DFT results

triclinic AuAgS2 (P-1), Zn-for-Ag substitution, 1 in every 9 substituted / PET-OMAD-S (machine-learned potential) / substitution energy -0.7 eV